Task: estimate the ωB97M-V/SMD//B3LYP-D4 result for the second transition state in the aqueous cleavage of the Ge-N bond of GeF3-NH2 (a cluster model of the oxidised surface of a nitride of Ge) by acid hydrolysis with H3O⁺ (3 further explicit waters, etchant at 1 mol/L, associative path; at this point: H transfer).
Answer: Wiberg bond order (WBO) of the germanium–nitrogen bond to the leaving group 0.74, IAO-derived charge of the germanium center 1.89 e and intrinsic atomic orbital (IAO) charge of the departing nitrogen -0.86 e

Q: What does ωB97M-V/SMD//B3LYP-D4 give for the third transition state in the aqueous cleavage of the Ge-N bond of GeF3-NH2 (a cluster model of the oxidised surface of a nitride of Ge) by HF with H3O⁺ (3 further explicit waters, etchant at 1 mol/L, its parts already together, associative path; at this point: Ge-O forms and H transfer)?
A: The Wiberg bond order (WBO) of the germanium–nitrogen bond to the leaving group is 0.55, the IAO-derived charge of the germanium center is 1.92 e and the intrinsic atomic orbital (IAO) charge of the departing nitrogen is -0.75 e.

Q: What does ωB97M-V/SMD//B3LYP-D4 give for the first transition state in the aqueous cleavage of the Ge-N bond of GeF3-NH2 (a cluster model of the oxidised surface of a nitride of Ge) by acid hydrolysis with H3O⁺ (3 further explicit waters, etchant at 1 mol/L, associative path; at this point: Ge-O forms)?
A: The Wiberg bond order (WBO) of the germanium–nitrogen bond to the leaving group is 0.92, the IAO-derived charge of the germanium center is 1.94 e and the intrinsic atomic orbital (IAO) charge of the departing nitrogen is -0.94 e.

Q: What does ωB97M-V/SMD//B3LYP-D4 give for the second intermediate in the aqueous cleavage of the Ge-N bond of GeF3-NHGe(OH)3 (a cluster model of the oxidised surface of a nitride of Ge) by H2O2 (keeping its O-O bond) (3 further explicit waters, etchant at 1 mol/L, associative path; at this point: adduct)?
A: The Wiberg bond order (WBO) of the germanium–nitrogen bond to the leaving group is 0.77, the IAO-derived charge of the germanium center is 1.82 e, the intrinsic atomic orbital (IAO) charge of the departing nitrogen is -1.07 e and the WBI(Ge–O, new bond) is 0.69.